| Crystal | Space group | Case | Method | Result | observed |
|---|---|---|---|---|---|
| triclinic Zr2ScMgO5N | P1 | - | r²SCAN | mass per unit volume 4.77 g/cm³; cohesion energy 6.80 eV/atom | - |
| orthorhombic Fe2CuCsSe3S | Imm2 | - | r²SCAN | mass per unit volume 4.96 g/cm³; energy relative to competing phases 77 meV atom⁻¹; cohesion energy 3.70 eV/atom | - |
| Sr2ZnI6 | P-1 | - | r²SCAN | mass per unit volume 4.08 g/cm³; energy relative to competing phases 10 meV atom⁻¹; cohesion energy 2.93 eV/atom | - |
| Sr3MgAs6O18I2 | R3 | - | r2SCAN+rVV10 | mass per unit volume 4.74 g/cm³; energy relative to competing phases 17 meV atom⁻¹; cohesion energy 4.61 eV/atom | - |
| ZrNb2MnFe4 | R3m | - | r²SCAN | mass per unit volume 7.90 g/cm³; energy relative to competing phases 71 meV atom⁻¹; cohesion energy 5.10 eV/atom; total density of states (TDOS) at E_F 0.79 per eV per atom | - |
| triclinic Sn3Se7 | P1 | - | r2SCAN+rVV10 | mass per unit volume 5.56 g/cm³; energy relative to competing phases 12 meV atom⁻¹; cohesion energy 3.32 eV/atom | - |
| rhombohedral Y2Ca3Sb4 | R3 | - | r²SCAN | mass per unit volume 4.79 g/cm³; energy relative to competing phases 63 meV atom⁻¹; cohesion energy 4.00 eV/atom | - |
| MnTi2GeO6 | R3 | - | r2SCAN+U | mass per unit volume 4.70 g/cm³; energy relative to competing phases 158 meV atom⁻¹ | - |
| monoclinic TiAu2CuSe4 | P2_1/m | - | r2SCAN+rVV10 | mass per unit volume 8.19 g/cm³; energy relative to competing phases 194 meV atom⁻¹; cohesion energy 3.80 eV/atom; total density of states (TDOS) at E_F 0.42 per eV per atom | - |
| triclinic phosphorus pentaselenide (P2Se5) | P-1 | spin polarization neglected | r2SCAN+rVV10 | mass per unit volume 4.00 g/cm³; cohesion energy 2.93 eV/atom | - |
| monoclinic Ru2MgO5 | C2/m | - | r²SCAN | mass per unit volume 6.07 g/cm³; energy relative to competing phases 51 meV atom⁻¹; cohesion energy 5.15 eV/atom; total density of states (TDOS) at E_F 0.30 per eV per atom | - |
| trigonal Be2Ca4As2S3 | P-3m1 | - | r2SCAN+rVV10 | mass per unit volume 3.15 g/cm³; energy relative to competing phases 7 meV atom⁻¹; cohesion energy 4.61 eV/atom | - |
| triclinic Ti2Ba2Te5 | P-1 | - | r²SCAN | mass per unit volume 5.51 g/cm³; energy relative to competing phases 123 meV atom⁻¹; cohesion energy 4.05 eV/atom | - |
| cubic PtMn3B | Pm-3m | - | r²SCAN | mass per unit volume 9.33 g/cm³; energy relative to competing phases 336 meV atom⁻¹; cohesion energy 4.51 eV/atom; total density of states (TDOS) at E_F 0.51 per eV per atom | - |
| monoclinic In2Ge3N4 | C2/m | - | r²SCAN | mass per unit volume 6.07 g/cm³; energy relative to competing phases 32 meV atom⁻¹; cohesion energy 4.05 eV/atom; total density of states (TDOS) at E_F 0.10 per eV per atom | - |
| WZ indium arsenide | - | - | r2SCAN+rVV10 | mass per unit volume 5.60 g/cm³; cohesion energy 3.21 eV/atom | InAs (zincblende, F-43m): density 5.67 g/cm³ (300 K), cohesive energy 144 kcal/mol, or 3.12 eV per atom |
| Zn3InAlN4 | I-4m2 | - | r²SCAN | mass per unit volume 5.22 g/cm³; energy relative to competing phases 177 meV atom⁻¹; cohesion energy 3.51 eV/atom | - |
| orthorhombic OsLa3O7 | Cmcm | - | r²SCAN | mass per unit volume 7.22 g/cm³; cohesion energy 6.58 eV/atom | - |
| triclinic TiCu2O5 | P-1 | - | r²SCAN | mass per unit volume 4.71 g/cm³; energy relative to competing phases 60 meV atom⁻¹; cohesion energy 4.91 eV/atom; total density of states (TDOS) at E_F 0.18 per eV per atom | - |
| orthorhombic FeTaSi | Pnma | - | GGA-PBEsol | mass per unit volume 11.24 g/cm³; energy relative to competing phases -78 meV atom⁻¹; total density of states (TDOS) at E_F 0.78 per eV per atom | - |
| monoclinic Cu3WAs4 | P2/m | - | r2SCAN+rVV10 | mass per unit volume 8.56 g/cm³; energy relative to competing phases 34 meV atom⁻¹; cohesion energy 4.13 eV/atom; total density of states (TDOS) at E_F 0.33 per eV per atom | - |
| tetragonal WSc | P4/mmm | - | r²SCAN | mass per unit volume 10.03 g/cm³; energy relative to competing phases 684 meV atom⁻¹; cohesion energy 5.31 eV/atom; total density of states (TDOS) at E_F 1.28 per eV per atom | - |
| hexagonal MoSc2O5 | P6_3/mmc | - | r²SCAN | mass per unit volume 4.78 g/cm³; energy relative to competing phases 222 meV atom⁻¹; cohesion energy 6.47 eV/atom; total density of states (TDOS) at E_F 0.21 per eV per atom | - |
| tetragonal Nb4KO5F | P4/mmm | - | r²SCAN | mass per unit volume 5.83 g/cm³; energy relative to competing phases -21 meV atom⁻¹; cohesion energy 6.33 eV/atom; total density of states (TDOS) at E_F 0.18 per eV per atom | - |